{"compound": "ordered Zn₀.₈₇₅Hg₀.₁₂₅Se₀.₇₅Te₀.₂₅", "space_group": "Amm2, orthorhombic", "method": "Stillinger-Weber (force field)", "lowest optical phonon at the zone centre (negative if imaginary) [cm⁻¹]": 50.94}
{"compound": "rubidium hydroxide", "space_group": "Cmcm, orthorhombic", "method": "PBE", "remark": "doubtful", "lowest optical phonon at the zone centre (negative if imaginary) [cm⁻¹]": -160.1}
{"compound": "MgCd2ZnO4", "space_group": "P3m1", "method": "MACE-MPA-0 (machine-learned potential)", "lowest optical phonon at the zone centre (negative if imaginary) [cm⁻¹]": 37.59}
{"compound": "Zr₄CN", "space_group": "P2/c, monoclinic", "method": "SevenNet-0 (machine-learned potential)", "lowest optical phonon at the zone centre (negative if imaginary) [cm⁻¹]": 75.15}
{"compound": "CuAu-ordered Ga₀.₅Al₀.₅N", "space_group": "P4̄m2, tetragonal", "system": "+1% biaxial strain parallel to (001)", "method": "MACE-MPA-0+D3(BJ) (machine-learned potential)", "lowest optical phonon at the zone centre (negative if imaginary) [cm⁻¹]": 247.3}
{"compound": "Hg3STe2", "space_group": "P3m1", "system": "+0.75% uniaxial strain along [0001]", "method": "Stillinger-Weber (force field)", "lowest optical phonon at the zone centre (negative if imaginary) [cm⁻¹]": 32.84}
{"compound": "cubic antiperovskite Na₃OCl", "system": "-2% biaxial strain parallel to (111)", "method": "PBEsol", "lowest optical phonon at the zone centre (negative if imaginary) [cm⁻¹]": 69.08, "mean electronic relative permittivity": 2.933, "long-wavelength refractive index (mean over directions)": 1.713, "birefringence (extraordinary less ordinary index)": 0.002}
{"compound": "TiWMoAl", "space_group": "F4̄3m, cubic", "method": "SevenNet-l3i5 (machine-learned potential)", "lowest optical phonon at the zone centre (negative if imaginary) [cm⁻¹]": 134.6}
{"compound": "GeSi₂", "space_group": "Imm2, orthorhombic", "method": "LDA", "lowest optical phonon at the zone centre (negative if imaginary) [cm⁻¹]": 105.5}
{"compound": "ZrTaC₂", "space_group": "P4/mmm, tetragonal", "system": "sheared by +2.25% between the [001] and [110] axes", "method": "PET-OMAD-S (machine-learned potential)", "lowest optical phonon at the zone centre (negative if imaginary) [cm⁻¹]": 188.6}
{"compound": "Mg3Ag2P2S", "space_group": "P4/mmm", "method": "PET-OMAD-S (machine-learned potential)", "lowest optical phonon at the zone centre (negative if imaginary) [cm⁻¹]": 40.79}
{"compound": "TaVSe5", "space_group": "I4mm", "method": "PET-MAD-S 1.6 (machine-learned potential)", "lowest optical phonon at the zone centre (negative if imaginary) [cm⁻¹]": -48.96}
{"compound": "Sr₂OI₂", "space_group": "Cmmm, orthorhombic", "method": "PBE", "lowest optical phonon at the zone centre (negative if imaginary) [cm⁻¹]": -27.94}
{"compound": "PrVO₂S", "space_group": "P4/mmm, tetragonal", "method": "PET-OMat-S (machine-learned potential)", "lowest optical phonon at the zone centre (negative if imaginary) [cm⁻¹]": -199.5}
{"compound": "Ru₃Ag", "space_group": "Cmmm, orthorhombic", "method": "MACE-MPA-0 (machine-learned potential)", "lowest optical phonon at the zone centre (negative if imaginary) [cm⁻¹]": -81.60}
{"compound": "ordered Mo₃Ga₀.₅Al₀.₅", "space_group": "Pm3̄, cubic", "method": "MACE-MPA-0 (machine-learned potential)", "lowest optical phonon at the zone centre (negative if imaginary) [cm⁻¹]": 124.4}
{"compound": "MoSiAs", "space_group": "P4/nmm, tetragonal", "method": "PBE", "lowest optical phonon at the zone centre (negative if imaginary) [cm⁻¹]": 122.8}
{"compound": "SnGeO4", "space_group": "Cmmm", "system": "-1.2% uniaxial strain along [010]", "method": "r²SCAN", "lowest optical phonon at the zone centre (negative if imaginary) [cm⁻¹]": 129.5}
{"compound": "Ba2F2ClI", "space_group": "P4mm", "system": "+1% uniaxial strain along [110]", "method": "PBEsol", "lowest optical phonon at the zone centre (negative if imaginary) [cm⁻¹]": 60.71, "mean electronic relative permittivity": 3.358}
{"compound": "Al₂ScN₃", "space_group": "P3m1, trigonal", "system": "ε_[11̄00] = +3%, uniaxial", "method": "PBEsol", "lowest optical phonon at the zone centre (negative if imaginary) [cm⁻¹]": 84.49, "mean electronic relative permittivity": 5.557, "long-wavelength refractive index (mean over directions)": 2.357}
{"compound": "In₂MnFeO₆", "space_group": "P6̄m2, hexagonal", "method": "PET-OMat-S (machine-learned potential)", "lowest optical phonon at the zone centre (negative if imaginary) [cm⁻¹]": 79.57}
{"compound": "HgZnGaAs₂", "space_group": "P2/m, monoclinic", "method": "PET-MAD-S 1.6 (machine-learned potential)", "lowest optical phonon at the zone centre (negative if imaginary) [cm⁻¹]": -35.07}
{"compound": "ordered Sn₀.₅GeSi₁.₅N₄", "space_group": "Pm, monoclinic", "method": "PET-OMAD-S (machine-learned potential)", "lowest optical phonon at the zone centre (negative if imaginary) [cm⁻¹]": 98.21}
{"compound": "SrPbTi₂O₆", "space_group": "Fm3̄m, cubic", "method": "SevenNet-0 (machine-learned potential)", "lowest optical phonon at the zone centre (negative if imaginary) [cm⁻¹]": -154.7}